r²SCAN shifted to the HSE06 gap run on Li4TcO4 in P-1 finished: direct absorption onset at α = 1 μm⁻¹ = 3.22 eV, calculated absorption edge offset above E_g = 0.02 eV, direct absorption onset at α = 10 μm⁻¹ = 3.51 eV, 589 nm absorption coefficient due to k-conserving transitions = 0.00 per μm, limiting efficiency of a 0.5-micrometre-thick solar cell based on the direct absorption spectrum = 2.6 %
r²SCAN+rVV10 shifted to the HSE06 gap run on CsNa2TlCl6 in R3 finished: direct absorption onset at α = 1 μm⁻¹ = 3.42 eV, calculated absorption edge offset above E_g = 0.03 eV, direct absorption onset at α = 10 μm⁻¹ = 3.73 eV, 589 nm absorption coefficient due to k-conserving transitions = 0.00 per μm, limiting efficiency of a 0.5-micrometre-thick solar cell based on the direct absorption spectrum = 1.6 %
r²SCAN shifted to the HSE06 gap run on Li7H5O in Cmcm finished: direct absorption onset at α = 1 μm⁻¹ = 4.94 eV, calculated absorption edge offset above E_g = 0.26 eV, direct absorption onset at α = 10 μm⁻¹ = 5.03 eV, 589 nm absorption coefficient due to k-conserving transitions = 0.00 per μm, limiting efficiency of a 0.5-micrometre-thick solar cell based on the direct absorption spectrum = 0.0 %
r²SCAN+rVV10 shifted to the HSE06 gap run on C14H10O5 in P-1 finished: direct absorption onset at α = 1 μm⁻¹ = 4.02 eV, calculated absorption edge offset above E_g = 0.05 eV, direct absorption onset at α = 10 μm⁻¹ = 4.06 eV, 589 nm absorption coefficient due to k-conserving transitions = 0.00 per μm, limiting efficiency of a 0.5-micrometre-thick solar cell based on the direct absorption spectrum = 0.0 %
r²SCAN+rVV10 shifted to the HSE06 gap run on monoclinic C16H12CdCl2N4O2 in No. 15 finished: direct absorption onset at α = 1 μm⁻¹ = 4.08 eV, calculated absorption edge offset above E_g = 0.03 eV, direct absorption onset at α = 10 μm⁻¹ = 4.27 eV, 589 nm absorption coefficient due to k-conserving transitions = 0.00 per μm, limiting efficiency of a 0.5-micrometre-thick solar cell based on the direct absorption spectrum = 0.0 %
r²SCAN shifted to the HSE06 gap run on RbK(N3)2 in I422 finished: direct absorption onset at α = 1 μm⁻¹ = 5.84 eV, calculated absorption edge offset above E_g = 0.31 eV, direct absorption onset at α = 10 μm⁻¹ = 5.99 eV, 589 nm absorption coefficient due to k-conserving transitions = 0.00 per μm, limiting efficiency of a 0.5-micrometre-thick solar cell based on the direct absorption spectrum = 0.0 %
r²SCAN+rVV10 shifted to the HSE06 gap run on trigonal Rb3PbMg2Cl9 (rubidium lead magnesium chloride) in No. 164 finished: direct absorption onset at α = 1 μm⁻¹ = 5.34 eV, calculated absorption edge offset above E_g = 0.35 eV, direct absorption onset at α = 10 μm⁻¹ = 5.36 eV, 589 nm absorption coefficient due to k-conserving transitions = 0.00 per μm, limiting efficiency of a 0.5-micrometre-thick solar cell based on the direct absorption spectrum = 0.0 %
r²SCAN+rVV10 shifted to the HSE06 gap run on rhombohedral KTl2InCl6 (potassium thallium indium chloride) in No. 148 finished: direct absorption onset at α = 1 μm⁻¹ = 5.06 eV, calculated absorption edge offset above E_g = 0.30 eV, direct absorption onset at α = 10 μm⁻¹ = 5.19 eV, 589 nm absorption coefficient due to k-conserving transitions = 0.00 per μm, limiting efficiency of a 0.5-micrometre-thick solar cell based on the direct absorption spectrum = 0.0 %
r²SCAN shifted to the HSE06 gap run on rhombohedral Ba3WO6 (barium tungsten oxide) in No. 148 finished: direct absorption onset at α = 1 μm⁻¹ = 4.69 eV, calculated absorption edge offset above E_g = 0.23 eV, direct absorption onset at α = 10 μm⁻¹ = 5.02 eV, 589 nm absorption coefficient due to k-conserving transitions = 0.00 per μm, limiting efficiency of a 0.5-micrometre-thick solar cell based on the direct absorption spectrum = 0.0 %
r²SCAN shifted to the HSE06 gap run on monoclinic Ca3(SO4)3·2H2O in No. 5 finished: direct absorption onset at α = 1 μm⁻¹ = 8.50 eV, calculated absorption edge offset above E_g = 0.62 eV, direct absorption onset at α = 10 μm⁻¹ = 9.08 eV, 589 nm absorption coefficient due to k-conserving transitions = 0.00 per μm, limiting efficiency of a 0.5-micrometre-thick solar cell based on the direct absorption spectrum = 0.0 %
r²SCAN shifted to the HSE06 gap + SOC run on orthorhombic BiO(NO3) in No. 39 finished: direct absorption onset at α = 1 μm⁻¹ = 4.10 eV, calculated absorption edge offset above E_g = 0.29 eV, direct absorption onset at α = 10 μm⁻¹ = 4.39 eV, 589 nm absorption coefficient due to k-conserving transitions = 0.00 per μm, limiting efficiency of a 0.5-micrometre-thick solar cell based on the direct absorption spectrum = 0.0 %
r²SCAN shifted to the HSE06 gap run on tetragonal BaNd2ZnO5 (barium neodymium zinc oxide) in No. 140 (remark: 4f levels left out) finished: direct absorption onset at α = 1 μm⁻¹ = 5.34 eV, calculated absorption edge offset above E_g = 0.81 eV, direct absorption onset at α = 10 μm⁻¹ = 5.74 eV, 589 nm absorption coefficient due to k-conserving transitions = 0.00 per μm, limiting efficiency of a 0.5-micrometre-thick solar cell based on the direct absorption spectrum = 0.0 %
r²SCAN shifted to the HSE06 gap run on rhombohedral Na2TlSbF6 in No. 146 finished: direct absorption onset at α = 1 μm⁻¹ = 5.48 eV, calculated absorption edge offset above E_g = 0.12 eV, direct absorption onset at α = 10 μm⁻¹ = 5.85 eV, 589 nm absorption coefficient due to k-conserving transitions = 0.00 per μm, limiting efficiency of a 0.5-micrometre-thick solar cell based on the direct absorption spectrum = 0.0 %
r²SCAN shifted to the HSE06 gap run on monoclinic Tb2Cu(SO4)2(OH)4 in No. 14 (remark: 4f levels left out) finished: direct absorption onset at α = 1 μm⁻¹ = 4.54 eV, calculated absorption edge offset above E_g = 0.10 eV, direct absorption onset at α = 10 μm⁻¹ = 4.54 eV, 589 nm absorption coefficient due to k-conserving transitions = 0.00 per μm, limiting efficiency of a 0.5-micrometre-thick solar cell based on the direct absorption spectrum = 0.0 %
r²SCAN+rVV10 shifted to the HSE06 gap run on triclinic C12H14O3 in No. 2 finished: direct absorption onset at α = 1 μm⁻¹ = 5.32 eV, calculated absorption edge offset above E_g = 0.10 eV, direct absorption onset at α = 10 μm⁻¹ = 5.78 eV, 589 nm absorption coefficient due to k-conserving transitions = 0.00 per μm, limiting efficiency of a 0.5-micrometre-thick solar cell based on the direct absorption spectrum = 0.0 %
r²SCAN+rVV10 shifted to the HSE06 gap run on monoclinic Pu2SnCl8 (plutonium tin chloride) in No. 12 finished: direct absorption onset at α = 1 μm⁻¹ = 3.26 eV, calculated absorption edge offset above E_g = 0.04 eV, direct absorption onset at α = 10 μm⁻¹ = 4.17 eV, 589 nm absorption coefficient due to k-conserving transitions = 0.00 per μm, limiting efficiency of a 0.5-micrometre-thick solar cell based on the direct absorption spectrum = 0.7 %
r²SCAN+U shifted to the HSE06 gap run on BiCo2BP2O10 in P21/m finished: direct absorption onset at α = 1 μm⁻¹ = 4.98 eV, calculated absorption edge offset above E_g = 0.06 eV, direct absorption onset at α = 10 μm⁻¹ = 6.28 eV, 589 nm absorption coefficient due to k-conserving transitions = 0.00 per μm, limiting efficiency of a 0.5-micrometre-thick solar cell based on the direct absorption spectrum = 0.0 %
r²SCAN+U shifted to the HSE06 gap run on orthorhombic CrTiO3(OH) in No. 26 finished: direct absorption onset at α = 1 μm⁻¹ = 3.72 eV, calculated absorption edge offset above E_g = 0.20 eV, direct absorption onset at α = 10 μm⁻¹ = 4.20 eV, 589 nm absorption coefficient due to k-conserving transitions = 0.00 per μm, limiting efficiency of a 0.5-micrometre-thick solar cell based on the direct absorption spectrum = 0.6 %
r²SCAN shifted to the HSE06 gap run on PuHfF7 in P21 finished: direct absorption onset at α = 1 μm⁻¹ = 3.85 eV, calculated absorption edge offset above E_g = 0.17 eV, direct absorption onset at α = 10 μm⁻¹ = 7.25 eV, 589 nm absorption coefficient due to k-conserving transitions = 0.00 per μm, limiting efficiency of a 0.5-micrometre-thick solar cell based on the direct absorption spectrum = 0.2 %
r²SCAN shifted to the HSE06 gap run on trigonal RbNaHgF6 (rubidium sodium mercury fluoride) in No. 149 finished: direct absorption onset at α = 1 μm⁻¹ = 3.46 eV, calculated absorption edge offset above E_g = 0.88 eV, direct absorption onset at α = 10 μm⁻¹ = 3.56 eV, 589 nm absorption coefficient due to k-conserving transitions = 0.00 per μm, limiting efficiency of a 0.5-micrometre-thick solar cell based on the direct absorption spectrum = 1.0 %
r²SCAN shifted to the HSE06 gap run on hexagonal Cs3Cr2H9 (cesium chromium hydride) in No. 194 finished: direct absorption onset at α = 1 μm⁻¹ = 4.77 eV, calculated absorption edge offset above E_g = 0.01 eV, direct absorption onset at α = 10 μm⁻¹ = 4.83 eV, 589 nm absorption coefficient due to k-conserving transitions = 0.00 per μm, limiting efficiency of a 0.5-micrometre-thick solar cell based on the direct absorption spectrum = 0.0 %
r²SCAN shifted to the HSE06 gap run on trigonal K3Ac(BO3)2 in No. 164 finished: direct absorption onset at α = 1 μm⁻¹ = 5.77 eV, calculated absorption edge offset above E_g = 1.38 eV, direct absorption onset at α = 10 μm⁻¹ = 7.02 eV, 589 nm absorption coefficient due to k-conserving transitions = 0.00 per μm, limiting efficiency of a 0.5-micrometre-thick solar cell based on the direct absorption spectrum = 0.0 %
r²SCAN+rVV10 shifted to the HSE06 gap run on monoclinic Zn2PaBr8 (zinc protactinium bromide) in No. 12 finished: direct absorption onset at α = 1 μm⁻¹ = 4.24 eV, calculated absorption edge offset above E_g = 0.98 eV, direct absorption onset at α = 10 μm⁻¹ = 5.97 eV, 589 nm absorption coefficient due to k-conserving transitions = 0.00 per μm, limiting efficiency of a 0.5-micrometre-thick solar cell based on the direct absorption spectrum = 0.1 %
r²SCAN+rVV10 shifted to the HSE06 gap run on orthorhombic (N2H5)(H2PO4) in No. 19 finished: direct absorption onset at α = 1 μm⁻¹ = 8.03 eV, calculated absorption edge offset above E_g = 0.56 eV, direct absorption onset at α = 10 μm⁻¹ = 9.13 eV, 589 nm absorption coefficient due to k-conserving transitions = 0.00 per μm, limiting efficiency of a 0.5-micrometre-thick solar cell based on the direct absorption spectrum = 0.0 %
r²SCAN+rVV10 shifted to the HSE06 gap run on orthorhombic CeCmBr6 in No. 38 finished: direct absorption onset at α = 1 μm⁻¹ = 5.37 eV, calculated absorption edge offset above E_g = 1.56 eV, direct absorption onset at α = 10 μm⁻¹ = 6.31 eV, 589 nm absorption coefficient due to k-conserving transitions = 0.00 per μm, limiting efficiency of a 0.5-micrometre-thick solar cell based on the direct absorption spectrum = 0.0 %
r²SCAN+rVV10 shifted to the HSE06 gap run on C3H10NO3P in P21 finished: direct absorption onset at α = 1 μm⁻¹ = 7.70 eV, calculated absorption edge offset above E_g = 0.23 eV, direct absorption onset at α = 10 μm⁻¹ = 8.46 eV, 589 nm absorption coefficient due to k-conserving transitions = 0.00 per μm, limiting efficiency of a 0.5-micrometre-thick solar cell based on the direct absorption spectrum = 0.0 %
r²SCAN shifted to the HSE06 gap run on Ba3Cu3Sc4O12 in I4/mcm finished: direct absorption onset at α = 1 μm⁻¹ = 3.84 eV, calculated absorption edge offset above E_g = 0.87 eV, direct absorption onset at α = 10 μm⁻¹ = 3.91 eV, 589 nm absorption coefficient due to k-conserving transitions = 0.00 per μm, limiting efficiency of a 0.5-micrometre-thick solar cell based on the direct absorption spectrum = 0.2 %
r²SCAN shifted to the HSE06 gap run on monoclinic Na5AgF6 (sodium silver fluoride) in No. 12 finished: direct absorption onset at α = 1 μm⁻¹ = 5.89 eV, calculated absorption edge offset above E_g = 1.12 eV, direct absorption onset at α = 10 μm⁻¹ = 7.73 eV, 589 nm absorption coefficient due to k-conserving transitions = 0.00 per μm, limiting efficiency of a 0.5-micrometre-thick solar cell based on the direct absorption spectrum = 0.0 %
r²SCAN shifted to the HSE06 gap run on Tl3Bi(PO4)2 in P-3m1 finished: direct absorption onset at α = 1 μm⁻¹ = 4.68 eV, calculated absorption edge offset above E_g = 0.04 eV, direct absorption onset at α = 10 μm⁻¹ = 4.79 eV, 589 nm absorption coefficient due to k-conserving transitions = 0.00 per μm, limiting efficiency of a 0.5-micrometre-thick solar cell based on the direct absorption spectrum = 0.0 %
r²SCAN+rVV10 shifted to the HSE06 gap run on trigonal FrRb2Br3 (francium rubidium bromide) in No. 164 finished: direct absorption onset at α = 1 μm⁻¹ = 5.31 eV, calculated absorption edge offset above E_g = 0.03 eV, direct absorption onset at α = 10 μm⁻¹ = 6.30 eV, 589 nm absorption coefficient due to k-conserving transitions = 0.00 per μm, limiting efficiency of a 0.5-micrometre-thick solar cell based on the direct absorption spectrum = 0.0 %
r²SCAN+rVV10 shifted to the HSE06 gap run on C8H8HgN4S2 in Fdd2 finished: direct absorption onset at α = 1 μm⁻¹ = 4.06 eV, calculated absorption edge offset above E_g = 0.21 eV, direct absorption onset at α = 10 μm⁻¹ = 4.66 eV, 589 nm absorption coefficient due to k-conserving transitions = 0.00 per μm, limiting efficiency of a 0.5-micrometre-thick solar cell based on the direct absorption spectrum = 0.0 %
r²SCAN shifted to the HSE06 gap run on tetragonal Na2BaTa2O7 (sodium barium tantalum oxide) in No. 139 finished: direct absorption onset at α = 1 μm⁻¹ = 4.81 eV, calculated absorption edge offset above E_g = 1.25 eV, direct absorption onset at α = 10 μm⁻¹ = 5.00 eV, 589 nm absorption coefficient due to k-conserving transitions = 0.00 per μm, limiting efficiency of a 0.5-micrometre-thick solar cell based on the direct absorption spectrum = 0.0 %